{"formula": "sapphire (aluminum oxide)", "case": "Mn_Al, charge -1, spin 5/2, about C3 symmetry, nucleus: O with 3 Al at 1.81 to 1.93 Å and 1 Mn at 2.21 Å, 2.21 Å from the atom with the most spin, mean of 3 alike", "xc": "DD-PBE0 on HSE06 geometries", "isotropic ¹⁷O hyperfine constant A_iso [MHz]": -8.36, "anisotropic ¹⁷O hyperfine coupling constant b (A∥ = a + 2b) [MHz]": -1.62, "¹⁷O quadrupole coupling constant [MHz]": 2.72, "spin density integrated over the atom's Voronoi cell [electrons]": 0.048}
{"formula": "HfO2 (hafnia)", "sg": "Pca21", "case": "F_O–C_O center, charge 0, spin 1/2, on the O site with 3 Hf at a mean 2.10 Å and the O site with 4 Hf at a mean 2.18 Å, about C1 symmetry, nucleus: O with 4 Hf at 2.12 to 2.25 Å, 2.56 Å from the atom with the most spin", "xc": "DD-PBE0 on HSE06 geometries", "remark": "this charge is never the stable one; the electron may be partly the host's own", "isotropic ¹⁷O hyperfine constant A_iso [MHz]": -28.7, "anisotropic ¹⁷O hyperfine coupling constant b (A∥ = a + 2b) [MHz]": -9.24, "¹⁷O quadrupole coupling constant [MHz]": -1.12, "spin density integrated over the atom's Voronoi cell [electrons]": 0.059}
{"formula": "m-zirconium dioxide", "case": "Y_Zr–Ta_Zr center, charge +1, spin 1/2, about C1 symmetry, nucleus: O with 1 Ta at 1.91 Å, 1 Zr at 2.22 Å and 1 Y at 2.23 Å, 2.86 Å from the atom with the most spin", "xc": "HSE06 hybrid DFT", "isotropic ¹⁷O hyperfine constant A_iso [MHz]": -5.18, "anisotropic ¹⁷O hyperfine coupling constant b (A∥ = a + 2b) [MHz]": -4.63, "¹⁷O quadrupole coupling constant [MHz]": 0.91, "η_EFG": 0.69, "spin density integrated over the atom's Voronoi cell [electrons]": 0.025, "s-projected spin magnetization within the atom's PAW sphere [electrons]": 0.001}